Calculated properties

Task: estimate the MS0 result for La2ZnSi [Fm-3m].
Answer: density of states within about 0.2 eV of the Fermi level 0.599 states/eV per atom and mean Fermi velocity 4.103 10⁵ m/s

Task: estimate the PBEsol+SOC result for HfAl2Mn3 [P4/mmm].
Answer: density of states within about 0.2 eV of the Fermi level 1.038 states/eV per atom, largest spin moment on one atom 2.760 μB and largest orbital moment on one atom, in size 0.032 μB

Q: What does mBEEF give for MgNi2Al [P4/mmm] (+2.25% uniaxial strain along [110])?
A: The density of states within about 0.2 eV of the Fermi level is 0.525 states/eV per atom, the mean Fermi velocity is 5.092 10⁵ m/s, the energy relative to the unstrained cell is 4.128 meV/atom and the uniaxial stress, positive in tension is 4.507 GPa.

Q: What does LAK give for MoMn2Al [Fm-3m] (-3% biaxial strain in the (001) plane) (remark: doubtful)?
A: The density of states within about 0.2 eV of the Fermi level is 0.408 states/eV per atom, the mean Fermi velocity is 3.468 10⁵ m/s, the spin polarisation near the Fermi level is -24.58 %, the largest spin moment on one atom is 3.642 μB, the energy relative to the unstrained cell is 11.53 meV/atom and the mean in-plane stress, positive in tension is -3.865 GPa.

Task: estimate the DFT-LDA result for Y2CoGa3 [Cm].
Answer: density of states within about 0.2 eV of the Fermi level 0.734 states/eV per atom

Task: estimate the r²SCAN-L result for Zr2Pd [I4/mmm] (on the lattice of Ti2Pd).
Answer: density of states within about 0.2 eV of the Fermi level 0.616 states/eV per atom and mean Fermi velocity 4.409 10⁵ m/s

Task: estimate the WC result for TiPtCu [P4/nmm].
Answer: density of states within about 0.2 eV of the Fermi level 0.418 states/eV per atom

Task: estimate the r2SCAN meta-GGA result for CaAgGa2Ge [I4mm].
Answer: density of states within about 0.2 eV of the Fermi level 0.205 states/eV per atom, Drude plasma energy (mean over directions) 4.703 eV, Drude plasma energy (in the basal plane) 5.555 eV, Drude plasma energy (along c) 2.157 eV, resistivity times mean free path, ρλ (mean over directions) 22.15 10⁻¹⁶ Ω m² and resistivity times mean free path, ρλ (in the basal plane) 16.06 10⁻¹⁶ Ω m²